Computed values

| crystal | space group | functional | modulus of elasticity in shear [GPa] | E [GPa] |
|---|---|---|---|---|
| Y$_3$Cu$_5$Be$_2$Si$_5$ | Imm2 | PBE | 74 | 183 |